Computed values

| formula | space group | case | theory | remark | result |
|---|---|---|---|---|---|
| Ag5BiTe6 | C2/m | neutral Ag-on-Te antisite (site 2 of 2), 36-atom cell | r2SCAN | - | D(E) averaged from about 0.4 eV below to about 0.4 eV above EF 0.468 states/eV per atom |
| FeCo₄Pt₅ | Pmmm, no. 47 | - | HSE06 | doubtful: it includes the strain energy of another functional's geometry | enthalpy of formation -0.48 eV/atom |